Simulation summary

Task: estimate the r2SCAN on r2SCAN+rVV10 geometries result for a surface Hf atom (bonded to 3 O and 4 F, and to N of the adsorbate; 2.7 Å below the adsorbate-free surface's top heavy atom) beside intact adsorbed N2 on amorphous HfO2 with 6.7 F per nm² (coverage 0.84 per nm²) (remark: one small patch, and a learned potential made the glass; the surface is metastable, as it has a lower form).
Answer: atoms-in-molecules (AIM) charge on Hf in the ground state 2.70 e and net Bader charge of the core-ionized hafnium atom, core-hole charge included 2.87 e